crystal & space group & functional & largest atomic moment [μB] & magnetisation [T] & size of the spin polarisation at Fermi level [%] & lead of parallel spins over the best other order [meV per magnetic atom] & expt. \\
\hline
hexagonal CrTe & No. 194 & r2SCAN meta-GGA & 3.86 & 0.98 & 100 & 54 & CrTe (NiAs type, P63/mmc): ordered moment = 2.45 μB (for Cr), saturation magnetisation = 0.31 T (293 K) \\